r2SCAN on r2SCAN+rVV10 geometries run on a-SiO₂ (normal density, bond-switching model), reaction Si-O + H2O → Si-OH + H-O of one molecule with one Si-O bond, at one 1.6 Å bond picked as typical, with the attacked Si bonded to 4 O, and the leaving O to 2 Si at an angle of 156° to the bond (remark: barely checked against measurements; the glass is a bond-switching model; probably about 0.2 eV too low, to judge by coupled cluster on molecules) finished: E(TS) − E(free molecule) − E(empty glass) = 1.74 eV, energy barrier relative to the most stable pre-reaction complex at the bond = 2.10 eV